DFT results

When Ni₃AlO₆ (space group No. 164) is calculated with r2SCAN+DMFT at 600 K with no U on the anions, the ∫σ_DMFT(ω)dω/∫σ_band(ω)dω for ħω below 0.5 eV is 20 %, the visible light transmittance of a 10 nm metal film (DMFT) is 52 %, the flat-surface solar absorptivity calculated by DMFT is 73.7 %, the optical absorption coefficient α at λ = 5000 nm (DMFT) is 8.2 per μm, the 5000 nm optical reflectivity within DMFT is 55 % and the Eg from paramagnetic DMFT optics is 0.0 eV.

When cubic SrNiO₃ is calculated with r2SCAN+DMFT at 600 K with no U on the anions, the ∫σ_DMFT(ω)dω/∫σ_band(ω)dω for ħω below 0.5 eV is 92 %, the visible light transmittance of a 10 nm metal film (DMFT) is 59 %, the flat-surface solar absorptivity calculated by DMFT is 38.2 %, the optical absorption coefficient α at λ = 5000 nm (DMFT) is 42.1 per μm, the 5000 nm optical reflectivity within DMFT is 94 % and the Eg from paramagnetic DMFT optics is 0.0 eV.